DFT results

## CH3 adsorbed on Ru(0001) precovered with 1.9 (EtCp) per nm², 1.59 nm² cell
rev-vdW-DF2 results
d_min(C–Ru), adsorbate C to surface Ru: 2.29 Å
internal C-H bond length of the adsorbate: 1.12 Å